Q: What does r2SCAN meta-GGA give for HfTiZnN (Cmcm)?
A: The G is 114 GPa and the modulus of elasticity is 280 GPa.

Task: estimate the r2SCAN meta-GGA result for SmPtGa₄ (Cmcm).
Answer: mass density 9.35 g/cm^3, E_compound − E_competing phases 16 meV atom⁻¹ and total DOS at the Fermi energy 0.26 per eV per atom